Crystal	System	Functional	Remark	Mixing enthalpy ΔH_mix with respect to MoTe₂ and MoSe₂ in the same 2D structure [meV/atom]
Mo₃Te₅Se	2D form	DFT (PBE)	doubtful: the cell and its end members may not have kept one structure	5.965
Mo3TeSe5	sheet	DFT (PBEsol)	doubtful: it includes the strain energy of another functional's geometry	6.737
MoTeSe	2D form	SevenNet-0 (machine-learned potential)	doubtful	-20.56